Calculated properties

| crystal | space group | case | theory | result | measured |
|---|---|---|---|---|---|
| orthorhombic RhPtAl2 | Pmmm | - | MACE-MPA-0 (machine-learned potential) | lowest ω_opt(Γ) (< 0 if imaginary) 76.45 cm^-1 | - |
| trigonal LaCuS2 | P3m1 | - | optB88-vdW | lowest ω_opt(Γ) (< 0 if imaginary) 69.06 cm^-1 | - |
| tetragonal Ba2Sc2P2N | I4/mmm | - | SevenNet-l3i5 (machine-learned potential) | lowest ω_opt(Γ) (< 0 if imaginary) 58.53 cm^-1 | - |
| scheelite SrWO4 | I4_1/a | +0.75% uniaxial strain along [110] | DFT-PBEsol | lowest ω_opt(Γ) (< 0 if imaginary) 69.61 cm^-1; mean high-frequency relative permittivity 3.620; n∞ (orientational average) 1.903 | unstrained SrWO4 (I41/a): refractive index 1.8618 (at 589 nm, in the basal plane) |
| rhombohedral In3Al2AsSb4 | R3m | at 2 GPa | optPBE-vdW | lowest ω_opt(Γ) (< 0 if imaginary) 24.08 cm^-1 | - |
| hexagonal NiCu2Sn2 | P-6m2 | +3.6% shear strain between [1-100] and [0001] | DFT-r2SCAN | lowest ω_opt(Γ) (< 0 if imaginary) 84.85 cm^-1 | - |
| tetragonal CuGa2AsS2 | I-4m2 | - | DFT (LDA) | lowest ω_opt(Γ) (< 0 if imaginary) 67.70 cm^-1 | - |
| Cs2Li4BiSb | Pmm2 | - | r2SCAN+D4 | lowest ω_opt(Γ) (< 0 if imaginary) 32.21 cm^-1 | - |
| PbRuTeO6 | P312 | - | SevenNet-0 (machine-learned potential) | lowest ω_opt(Γ) (< 0 if imaginary) 68.41 cm^-1 | - |
| orthorhombic MoP2 | Cmc2_1 | - | HSE12s | lowest ω_opt(Γ) (< 0 if imaginary) 227.2 cm^-1 | - |
| hexagonal TiSe | P6_3/mmc | - | HISS | lowest ω_opt(Γ) (< 0 if imaginary) 175.5 cm^-1 | - |
| orthorhombic Mg3Y6Al2In | Immm | +1.5% shear strain between [010] and [001] | DFT-r2SCAN | lowest ω_opt(Γ) (< 0 if imaginary) 51.07 cm^-1 | - |